First-principles data

PBE0-D3(BJ) predicts that the gas-phase reaction AlH2(NH2) → AlH(NH2) + H has an Al-H bond length to the leaving ligand in the reactant of 1.582 Å, a total Mayer-Wiberg bond order to the leaving ligand of 0.92, a relaxed force constant of the bond that breaks of 214 N/m, a Σq_Bader over the atoms of the leaving ligand, reactant state of -0.74 e and an electronic dissociation energy to unrelaxed fragments of 354 kJ mol⁻¹. PBE0-D3(BJ) predicts that the gas-phase reaction AlH2(OtBu) → AlH(OtBu) + H has an Al-H bond length to the leaving ligand in the reactant of 1.584 Å, a total Mayer-Wiberg bond order to the leaving ligand of 0.88, a relaxed force constant of the bond that breaks of 210 N/m, a Σq_Bader over the atoms of the leaving ligand, reactant state of -0.74 e and an electronic dissociation energy to unrelaxed fragments of 347 kJ mol⁻¹.